Task: estimate the HSE06 on r2SCAN geometries result for an In atom (bonded to 5 O and 1 H; to 6 O without the defect; 1.96 Å from the defect) at an O vacancy holding one H (charge -1; as H on metal; the missing O was bonded to 3 In; nearest metals In at 1.4 Å, In at 1.9 Å, In at 2.3 Å, In at 3.1 Å and In at 3.8 Å) in a-In2O3 (remark: such values missed their lab check, which had only other elements; a learned potential made the glass; metals trap two of the electrons, and in HSE06 such forms are almost never as stable as charge +1).
Answer: quadrupole coupling C_Q of ¹¹⁵In 310 MHz

Q: What does LAK on r2SCAN geometries give for an In atom (bonded to 6 O at 2.12 to 2.46 Å) in a-InGaZnO4 obtained at a quenching rate of 270 K ps⁻¹ (pristine, quenched model 6) (remark: such values missed their lab check, which had only other elements; a learned potential made the glass)?
A: The quadrupole coupling C_Q of ¹¹⁵In is 221 MHz.

Q: What does LAK on r2SCAN geometries give for an In atom (bonded to 6 O at 2.13 to 2.40 Å) in amorphous In-Ga-Zn oxide (In:Ga:Zn = 3:1:2) (defect-free, quenched sample 7) (remark: such values missed their lab check, which had only other elements; a learned potential made the glass)?
A: The quadrupole coupling C_Q of ¹¹⁵In is 207 MHz.

Q: What does r2SCAN give for an In atom (neighbours O at 2.05, 2.08, 2.16, 2.19 and 2.21 Å; nearest metal In at 3.04 Å; 2.76 Å from the defect) at an O vacancy (charge +2; the missing O was bonded to 3 In; nearest metals In at 2.2 Å, In at 2.2 Å, In at 2.8 Å, In at 3.3 Å and In at 3.6 Å) in indium zinc oxide (amorphous, 2 In per 1 Zn) (remark: such values missed their lab check, which had only other elements; a learned potential made the glass; includes a lasting rearrangement of the glass)?
A: The quadrupole coupling C_Q of ¹¹⁵In is 168 MHz and the field-gradient asymmetry η is 0.34.

Q: What does LAK on r2SCAN geometries give for an In atom (bonded to 5 O; to 6 O without the defect; 2.51 Å from the defect) at an O vacancy (charge +2; the missing O was bonded to 3 In and 1 Ga; nearest metals Ga at 2.1 Å, In at 2.5 Å, In at 2.5 Å, In at 2.6 Å and Zn at 2.8 Å) in amorphous phase of In-Ga-Zn-O with 4:1:1 cation stoichiometry (remark: such values missed their lab check, which had only other elements; a learned potential made the glass)?
A: The quadrupole coupling C_Q of ¹¹⁵In is 184 MHz.

Q: What does HSE06 on r2SCAN geometries give for an In atom (bonded to 6 O; 3.82 Å from the defect) at an O vacancy (charge 0; the missing O was bonded to 3 In; nearest metals In at 1.8 Å, In at 1.9 Å, In at 2.3 Å, Zn at 3.1 Å and Zn at 3.2 Å) in indium zinc oxide (amorphous, 1 In per 5 Zn) (remark: such values missed their lab check, which had only other elements; a learned potential made the glass)?
A: The quadrupole coupling C_Q of ¹¹⁵In is -177 MHz.

Q: What does r2SCAN give for an In atom (bonded to 6 O; 3.24 Å from the defect) at an O vacancy holding one H (charge -1; as H on metal; the missing O was bonded to 3 In; nearest metals In at 1.8 Å, In at 1.9 Å, In at 2.1 Å, Ga at 3.5 Å and In at 3.7 Å) in amorphous In-Ga-Zn oxide (In:Ga:Zn = 3:1:1) (remark: such values missed their lab check, which had only other elements; a learned potential made the glass; it may ionize in a larger cell; metals trap two of the electrons, and in HSE06 such forms are almost never as stable as charge +1)?
A: The quadrupole coupling C_Q of ¹¹⁵In is -165 MHz and the field-gradient asymmetry η is 0.80.

Q: What does HSE06 on r2SCAN geometries give for an In atom (neighbours O at 2.09, 2.10, 2.13 and 2.25 Å; H at 1.87 Å; nearest metal Ga at 2.99 Å; 1.87 Å from the defect) at an O vacancy holding two H (charge +2; as one H on metal and a hydroxyl; the missing O was bonded to 3 In and 1 Zn; nearest metals In at 2.1 Å, In at 2.1 Å, In at 2.6 Å, Zn at 2.7 Å and In at 3.6 Å) in amorphous phase of In-Ga-Zn-O with 5:1:3 cation stoichiometry (remark: such values missed their lab check, which had only other elements; a learned potential made the glass; includes a lasting rearrangement of the glass)?
A: The quadrupole coupling C_Q of ¹¹⁵In is -174 MHz and the field-gradient asymmetry η is 0.57.

Q: What does LAK on r2SCAN geometries give for an In atom (with a share of the trapped electrons; neighbours O at 2.09, 2.20, 2.21 and 2.30 Å; nearest metal In at 2.90 Å; 2.8 Å from the defect) at an O vacancy holding one H (charge -1; as H on metal; the missing O was bonded to 3 In and 1 Zn; nearest metals Zn at 1.9 Å, In at 2.2 Å, In at 2.2 Å, In at 2.8 Å and Zn at 3.5 Å) in amorphous phase of In-Ga-Zn-O with 2:1:1 cation stoichiometry (remark: such values missed their lab check, which had only other elements; a learned potential made the glass; it may ionize in a larger cell; metals trap two of the electrons, and in HSE06 such forms are almost never as stable as charge +1)?
A: The quadrupole coupling C_Q of ¹¹⁵In is 371 MHz and the field-gradient asymmetry η is 0.15.

Q: What does HSE06 on r2SCAN geometries give for an In atom (bonded to 4 O; to 5 O without the defect; 1.98 Å from the defect) at an O vacancy (charge 0; the missing O was bonded to 3 In; nearest metals In at 1.8 Å, In at 2.0 Å, In at 2.0 Å, Ga at 3.2 Å and In at 3.6 Å) in indium gallium oxide (amorphous, 1 In per 1 Ga) (remark: such values missed their lab check, which had only other elements; a learned potential made the glass)?
A: The quadrupole coupling C_Q of ¹¹⁵In is 234 MHz.

Task: estimate the LAK on r2SCAN geometries result for an In atom (bonded to 6 O; 3.86 Å from the defect) at interstitial H (charge -1; as H on metal; nearest metals In at 1.9 Å, In at 1.9 Å, In at 2.8 Å, In at 3.0 Å and In at 3.3 Å) in indium gallium oxide (amorphous, 2 In per 1 Ga) (remark: such values missed their lab check, which had only other elements; a learned potential made the glass; usually not the lowest form at this charge; includes a lasting rearrangement of the glass).
Answer: quadrupole coupling C_Q of ¹¹⁵In -179 MHz

Q: What does r2SCAN give for an In atom (bonded to 5 O; 3.50 Å from the defect) at interstitial H (charge -1; as a hydroxyl; nearest metals Zn at 2.4 Å, Zn at 2.5 Å, In at 2.7 Å, Zn at 2.8 Å and Zn at 3.3 Å) in amorphous phase of In-Ga-Zn-O with 1:1:2 cation stoichiometry (remark: such values missed their lab check, which had only other elements; a learned potential made the glass; metals trap two of the electrons, and in HSE06 such forms are almost never as stable as charge +1; includes a lasting rearrangement of the glass)?
A: The quadrupole coupling C_Q of ¹¹⁵In is 268 MHz and the field-gradient asymmetry η is 0.20.

Task: estimate the LAK on r2SCAN geometries result for an In atom (bonded to 6 O; 3.81 Å from the defect) at an O vacancy (charge +2; the missing O was bonded to 2 In and 2 Zn; nearest metals Zn at 1.8 Å, Zn at 2.4 Å, In at 2.6 Å, Zn at 2.6 Å and In at 2.7 Å) in indium zinc oxide (amorphous, 1 In per 3 Zn) (remark: such values missed their lab check, which had only other elements; a learned potential made the glass).
Answer: quadrupole coupling C_Q of ¹¹⁵In -113 MHz

Task: estimate the HSE06 on r2SCAN geometries result for an In atom (bonded to 6 O at 2.06 to 2.28 Å) in amorphous phase of In-Ga-Zn-O with 5:1:6 cation stoichiometry (pristine, quenched model 1) (remark: such values missed their lab check, which had only other elements; a learned potential made the glass).
Answer: quadrupole coupling C_Q of ¹¹⁵In 184 MHz

Q: What does r2SCAN with semicore states give for an In atom (bonded to 6 O at 2.11 to 2.32 Å) in indium gallium oxide (amorphous, 3 In per 1 Ga) (pristine, quenched model 3) (remark: such values missed their lab check, which had only other elements; a learned potential made the glass)?
A: The quadrupole coupling C_Q of ¹¹⁵In is 205 MHz.

Q: What does LAK on r2SCAN geometries give for an In atom (bonded to 4 O; to 5 O without the defect; 2.14 Å from the defect) at an O vacancy holding one H (charge -1; as H on metal; the missing O was bonded to 3 In; nearest metals Ga at 1.6 Å, In at 2.1 Å, In at 2.1 Å, In at 2.2 Å and In at 3.9 Å) in amorphous phase of In-Ga-Zn-O with 10:1:1 cation stoichiometry (remark: such values missed their lab check, which had only other elements; a learned potential made the glass; it may ionize in a larger cell; metals trap two of the electrons, and in HSE06 such forms are almost never as stable as charge +1)?
A: The quadrupole coupling C_Q of ¹¹⁵In is 208 MHz.